DFT results

crystal  space group  method  result
SiZr  Fm-3m, No. 225  PET-OMAD-S (machine-learned potential)  VRH shear modulus G 41.15 GPa; aggregate Young's modulus Y (VRH) 110.5 GPa; C11 300.3 GPa; C12 26.17 GPa; C44 12.66 GPa; polycrystalline Poisson's ratio ν (Hill average) 0.343
Cu2Se4SiSr  I-42m, No. 121  HISS  computed direct band gap 2.345 eV; hole eff. mass (directional harmonic avg.) 0.551 mₑ